Calculated properties

Ta5Al3 (Cmmm), In substituting for Al (next to 4 Al and 8 Ta), 1 in 12
functional: HSE
D(E) averaged from about 0.4 eV below to about 0.4 eV above E_F: 0.438 states/eV per atom

cubic LiMgPtSb (F-43m, cubic)
functional: LAK
D(E) averaged from about 0.4 eV below to about 0.4 eV above E_F: 0.106 states/eV per atom